DFT results

With PET-OMAD-S (machine-learned potential), we obtain for Zr4RuCu (Cmmm) (+1% biaxial strain in the (100) plane) an energy difference ΔE with respect to the unstrained lattice of 1.991 meV atom⁻¹ and a mean in-plane normal stress in the tension-positive convention of 1.659 GPa. Calculations on Ti₃TaC₂N₂ (I4/mmm, tetragonal) with rev-vdW-DF2 yield an electronic density of states near the Fermi level (within about 0.2 eV) of 0.359 states/eV per atom. With mBEEF, we obtain for Al₂LaYO₆ (R3̄, rhombohedral) a volume of 13.6 Å3/atom. Calculations on scheelite-type scandium vanadate (-2% biaxial strain in the (110) plane) with r²SCAN yield a min. optical phonon freq. at Γ (imag. as negative) of 170.6 cm^-1, a mean high-frequency relative permittivity of 5.632 and a n_avg (long-wavelength limit, mean over directions) of 2.373. Calculations on Pb4STe3 (C2/m) (+1.5% uniaxial strain along [010]) with r2SCAN0 yield a computed band gap E_g of 1.82 eV. With r²SCAN, we obtain for ZnMgSe₂ (R3m, rhombohedral) a computed band gap E_g of 2.24 eV. Calculations on SnSb₂S₂Te₂ (R3m, rhombohedral) with LDA yield a volume of 26.8 Å3/atom. With TASK, we obtain for Hf₂N₂Se (Immm, orthorhombic) a computed E_g (direct) of 2.828 eV. With r²SCAN, we obtain for Ti₄Ta₂C₃N₃ (P3m1, trigonal) an electronic density of states near the Fermi level (within about 0.4 eV) of 0.319 states/eV per atom. With r²SCAN, we obtain for GaB₂P₂Sb (P3m1, trigonal) an a-axis lattice constant of 3.600 angstrom, a cell length c of 8.908 angstrom, a volumetric mass density of 4.568 g cm⁻³, an average nearest-neighbor distance ⟨d_NN⟩ of 2.121 angstrom, a minimum first-shell coordination distance d_min of Ga of 2.271 angstrom and a first-shell Ga bond distance (max.) of 2.348 angstrom. With PBEsol, we obtain for AlB₄P₄Sb (I4̄, tetragonal) a volume of 14.2 Å3/atom. With PET-MAD-S 1.6 (machine-learned potential), we obtain for WNa₃O₃F₃ (R3, rhombohedral) (remark: without LO-TO splitting) a highest Γ-point phonon frequency of 914 cm^-1. With PBEsol, we obtain for Pb₂STe (I4̄2d, tetragonal) a computed band gap E_g of 0.48 eV. With vdW-DF3-opt1, we obtain for ZrSiNbN₃ (P3m1, trigonal) a formation energy from the elements of -1.13 eV/atom. Calculations on TlKSe₃ (Cmc2₁, orthorhombic) with TPSS (remark: doubtful: it includes the strain energy of another functional's geometry) yield a formation energy from the elements of -0.56 eV/atom. Calculations on ScInCu₂Se₃S (P1, triclinic) with PBEsol (remark: without LO-TO splitting) yield a highest Γ-point phonon frequency of 346 cm^-1. Calculations on NiCr₂ (Fmmm, orthorhombic) with mBEEF yield a formation energy from the elements of 0.25 eV/atom. Calculations on Al₄InAsSb₄ (R3m, rhombohedral) (+1.5% uniaxial strain along [11-20], other dimensions held) with r²SCAN (remark: without LO-TO splitting) yield a highest Γ-point phonon frequency of 350 cm^-1. Calculations on Zr₂P₂O (C2/m, monoclinic) with MACE-MPA-0 (machine-learned potential) (remark: without LO-TO splitting) yield a highest Γ-point phonon frequency of 561 cm^-1. With r²SCAN, we obtain for Al₃CuTi₂ (P3m1, trigonal) a formation energy from the elements of -0.11 eV/atom. Calculations on SnSr₂I₆ (C2/m, monoclinic) (-1.5% biaxial strain in the (001) plane) with PET-OMat-S+D3(BJ) (machine-learned potential) yield an energy difference ΔE with respect to the unstrained lattice of 1.399 meV atom⁻¹ and a mean in-plane normal stress in the tension-positive convention of -0.355 GPa. With r2SCAN+SOC, we obtain for Pt₆YSb (P4/mmm, tetragonal) an electronic density of states near the Fermi level (within about 0.2 eV) of 0.344 states/eV per atom. Calculations on ZrMo2O8 (Pmn21) (+2% uniaxial strain along [010], other dimensions held) with r²SCAN yield a min. optical phonon freq. at Γ (imag. as negative) of 37.41 cm^-1, a mean high-frequency relative permittivity of 3.404 and a n_avg (long-wavelength limit, mean over directions) of 1.845. With SevenNet-0 (machine-learned potential), we obtain for Au3Cu2 (Immm) (remark: doubtful: it relaxed to a cell whose proportions differ from the given one's by over 8%) a min. optical phonon freq. at Γ (imag. as negative) of 46.34 cm^-1.